{"compound": "rutile SnO₂", "space_group": "P4₂/mnm, tetragonal", "system": "Si(Sn) center, ground-state configuration in each charge state", "method": "DD-r2SCAN", "remark": "the supercell may bias an open shell's anisotropy; not checked against measurements", "minimum eigenvalue of the elastic dipole tensor P(q = +1), electron chemical potential at the VBM (positive for a defect that expands the host) [eV]": -22.5, "intermediate principal value of the elastic dipole tensor (positive = expansive) for charge state +1, Fermi level at the VBM [eV]": -20.1, "largest principal value of the elastic dipole tensor in charge state +1 with the Fermi level at the VBM (positive for lattice expansion) [eV]": -8.7}